HSE06 gives Ba3Ir4In4 (I-42m) a density of states N(E) averaged over approximately EF ± 0.4 eV of 0.602 states/eV per atom.

AM05 predicts that Sr2Ni4Mg5Zn (Cmmm) has a density of states N(E) averaged over approximately EF ± 0.4 eV of 0.559 states/eV per atom.

LDA predicts that the point defect In_Sn (site 2 of 3) in Sn5Te7 (P-3m1) (1 in 15) has a density of states N(E) averaged over approximately EF ± 0.4 eV of 0.497 states/eV per atom.

PBEsol predicts that Al substituting for Ge (site 3 of 4) in Ge4C (R-3m) (1 in 24) has a density of states N(E) averaged over approximately EF ± 0.4 eV of 0.109 states/eV per atom.

HSE06 gives Mg5RhAg (P4/mmm) a density of states N(E) averaged over approximately EF ± 0.4 eV of 0.341 states/eV per atom.

HSE06 gives Mg2Ge (P31m) a density of states N(E) averaged over approximately EF ± 0.4 eV of 0.171 states/eV per atom.

r²SCAN predicts that the point defect Ni_Au in BaAuCu (P-6m2) (1 in 8) (remark: doubtful) has a density of states N(E) averaged over approximately EF ± 0.4 eV of 0.394 states/eV per atom.

r²SCAN predicts that Pd5Ag2Cu2Sn3 (Imm2) has a density of states N(E) averaged over approximately EF ± 0.4 eV of 0.362 states/eV per atom.

PBEsol gives Sn3Ge4Si5 (P1) a density of states N(E) averaged over approximately EF ± 0.4 eV of 0.119 states/eV per atom.

PBEsol predicts that Mo substituting for In in Pd3In (Pm-3m) (1 in 8) has a density of states N(E) averaged over approximately EF ± 0.4 eV of 0.618 states/eV per atom.

rVV10 gives the point defect Cu_Nb in 2H-NbSe2 (P6_3/mmc) (1 in 8) (remark: doubtful: the cells may differ in a second way, such as a distortion that only some of them made, so their differences needn't come from the stated change) a density of states N(E) averaged over approximately EF ± 0.4 eV of 0.627 states/eV per atom.

r²SCAN predicts that Hf6C (P-31m) (remark: doubtful: the average over energy may be far from the value at the Fermi level itself, and can even change the other way) has a density of states N(E) averaged over approximately EF ± 0.4 eV of 0.698 states/eV per atom.

r²SCAN+SOC gives the point defect Nb_Ta in TiTa2B4 (Immm) (1 in 10) a density of states N(E) averaged over approximately EF ± 0.4 eV of 0.182 states/eV per atom.

HSE06 gives MnAu2Al (P4/mmm) (remark: not the ground state) a density of states N(E) averaged over approximately EF ± 0.4 eV of 0.289 states/eV per atom, an electron spin polarization in an energy window around EF of -22.30 % and a largest on-site spin moment of 4.441 Bohr magnetons.

AM05 predicts that Ga substituting for Al in Fe5Al3 (Im-3m) (1 in 12) has a density of states N(E) averaged over approximately EF ± 0.4 eV of 1.060 states/eV per atom, an electron spin polarization in an energy window around EF of -27.70 %, a total spin moment per cell of 18.01 Bohr magnetons and a largest on-site spin moment of 2.168 Bohr magnetons.

r²SCAN+SOC predicts that Ag substituting for Au (12-fold site) in MgAu5Al (P4/mmm) (1 in 20) has a density of states N(E) averaged over approximately EF ± 0.4 eV of 0.274 states/eV per atom.